When the As interstitial in ferroelectric orthorhombic hafnium oxide (in the lowest form on its migration path) is calculated with HSE06 (remark: a rival form or path lies close; not checked against measurements), the relaxation volume of the defect with charge -1, electron chemical potential at the VBM is 22.4 Å³ and the relaxation volume of the defect with charge -1, electron chemical potential at the CBM is 21.0 Å³.
We ran DD-r²SCAN on a Be-on-C substitution in 4H-silicon carbide (in its lowest form at each charge) (remark: the same atoms are lower as another defect; the spin is unsure; not checked against measurements) and found that its relaxation volume of the defect with charge 0 is 9.3 Å³, its slope of the defect formation energy versus biaxial strain in the (001) plane (tensile positive) for charge state 0 is -153 meV/% and its ∂E_form/∂ε for [100] uniaxial loading with free lateral relaxation, tensile strain positive, charge 0 is -61 meV/%.